formula, system, functional, remark, shortest F-W bond length between adsorbate and surface [angstrom], shortest C-W bond length between adsorbate and surface [angstrom], largest-magnitude change in C-F bond length on adsorption (signed) [angstrom]
"CF2 adsorbed on bare WC(0001), ending in W", "coverage 1.14 per nm², intact", r2SCAN+rVV10, "at best metastable, as a reacted form is lower in r2SCAN+rVV10", 2.34, 2.10, 0.130